Computed values

[r2SCAN on r2SCAN+rVV10 geometries] α-cristobalite SiO2(101) with 4.9 single silanols per nm², C atom (bonded to H, 2 C and La; one of 12 alike) of intact adsorbed La(iPrCp)3, coverage 0.61 per nm²: Bader atomic charge q(C) in the electronic ground state = -0.25 e, initial-state ΔBE(C 1s) range across like atoms (max − min) = 0.19 eV